Calculated properties

Compound  Symmetry  System  Theory  Remark  Electron band mass [mₑ]
orthorhombic ordered Ba1.5Sr0.5GeO4  Amm2, #38  +1.5% shear strain between [100] and [010]  mBJ  -  0.51
tetragonal Cu1 P1 S3  P42/mnm, #136  -  PBEsol+D3  -  1.99
monoclinic ordered GaTe0.25Se0.75  Cm, #8  +2.4% uniaxial strain along [010], other dimensions held  r²SCAN+D3(BJ)  -  0.16
C10H24Cu2N4O8  P-1  at 8 GPa  MVS  not the ground state; doubtful: the gap is so narrow that the bands may be inverted  2.43
monoclinic Br2 Hg1 Pb2 S2  C2/m, #12  -  DFT (LDA)  doubtful: it relaxed to a cell whose proportions differ from the given one's by over 8%  0.32
InGaS3  P61  -  DFT (r2SCAN)  -  0.25
AuScSe2  P3m1  -  DFT (r2SCAN)  -  0.21
tetragonal Ga1 N4 P1 Zn2  I-4, #82  -  DFT (r2SCAN)  -  0.30
RuAsSe  P21/c  on the lattice of FeAsSe  DFT-PBEsol  doubtful  2.10
monoclinic Al1 As1 P1 Tl1  Cm, #8  -  DFT (r2SCAN)  -  0.07
tetragonal Lu1 O4 Ta1  I41/a, #88  at 20 GPa  DFT-PBEsol  -  1.99
monoclinic C10H8N2  P21/c, #14  +3% uniaxial strain along [001], other dimensions held  r²SCAN+D3(BJ)  -  4.08
tetragonal Au2 Bi2 O4 Se2 Zr1  I4/mmm, #139  -  r²SCAN+D3(BJ)  doubtful: two programs disagree under rev-vdW-DF2  0.32
orthorhombic O4 Rb3 Re1  Imm2, #44  on the lattice of Cs3ReO4  TASK  doubtful  4.22
triclinic C6H16O4P2  P-1, #2  at 8 GPa  rVV10  -  1.02
C8H2F4Se4  C2/m  at 4.5 GPa  r²SCAN+D4  -  1.67
C12H12Cl4N2Ni  P-1  on the lattice of C12H12Cl4N2Pd  rVV10  -  1.01
tetragonal ordered Mg0.25Cd0.5Hg0.25S  I-42m, #121  -  revTPSS  -  0.16
tetragonal Ba4 O5 Pb1  I4/m, #87  -  SCAN+rVV10  doubtful  0.60
rhombohedral As1 B1 Ga1 P1  R3m, #160  -  GLLB-SC  -  0.31
Ca3In2O6  I4/mmm  -  LAK  -  0.33
trigonal ordered Sc0.5Al2.5BN4  P3m1, #156  -  DFT-PBEsol  -  0.83
tetragonal O2 Ta1  I41/a, #88  -  r²SCAN+D3(BJ)  -  1.40
orthorhombic Cd1 La2 O4  Cmce, #64  -  LDA (VWN)  -  0.45
trigonal Al2 As1 In4 P5  P3m1, #156  +1.6% biaxial strain in the (0001) plane  DFT (r2SCAN)  -  0.11
tetragonal Cs2 I5 Sc1  P4/mmm, #123  +0.75% uniaxial strain along [001]  DFT (r2SCAN)  doubtful  2.68
tetragonal Al3 K2  I4/mmm, #139  -  HLE16  -  0.31
triclinic C4H9NO2Se  P-1, #2  -1% uniaxial strain along [010]  r²SCAN+D3(BJ)  doubtful  2.11
orthorhombic ordered SnS0.5Se0.5  Pmc21, #26  -  rev-vdW-DF2  -  0.19
In2Al2STe3  P3m1  +1% biaxial strain in the (0001) plane  DFT (LDA)  -  0.14
cubic SrSnO3  Pm-3m  +1.5% biaxial strain in the (111) plane  hybrid DFT (HSE06)  -  0.22
CBr2Se4  Pna21  +0.75% uniaxial strain along [010]  rVV10  doubtful: it relaxed to a cell whose proportions differ from the given one's by over 8%  0.46